tetragonal zircon BiVO4 (I41/amd) | r²SCAN+rVV10 | formation enthalpy -2.16 eV/atom
Nb3 Ti1 (#71) | r2SCAN | formation enthalpy 0.03 eV/atom
ordered Mg$_{0.125}$Cd$_{0.875}$Te (#216) | r²SCAN+rVV10 | formation enthalpy -0.58 eV/atom
ordered ZnTe$_{0.75}$Se$_{0.25}$ (#215) | r²SCAN+rVV10 | formation enthalpy -0.59 eV/atom
ScInO (R-3m) | r2SCAN | formation enthalpy -2.22 eV/atom
Gd2RhIrB4 (P21/m) | r²SCAN+rVV10 | formation enthalpy -0.75 eV/atom
TaMo2Si6 (I4/mmm) | r2SCAN | formation enthalpy -0.43 eV/atom
irarsite (IrAsS) (#198) | r²SCAN+rVV10 | formation enthalpy -0.71 eV/atom